DFT results

| Compound | Symmetry | Functional | Result |
|---|---|---|---|
| ZrCl2 | Fm-3m, #225 | DFT-PBEsol | D(E) averaged from about 0.2 eV below to about 0.2 eV above E_F 1.665 states/eV per atom; mean magnitude of the group velocity on the Fermi surface 1.620 10⁵ m/s; polarization-averaged intraband plasma energy 2.701 eV; direction-averaged ρλ 11.60 10⁻¹⁶ Ω m² |
| In2PN | R3m, #160 | DFT-PBE | D(E) averaged from about 0.2 eV below to about 0.2 eV above E_F 0.123 states/eV per atom |